Simulation summary

- α-Al2O3 in R-3c, vacancy on O's site, charge +2: GGA-PBEsol (remark: a lower structure may have been missed; this charge state may not be the stable one) vacancy–Al distance (4 nearest Al atoms) 2.15 Å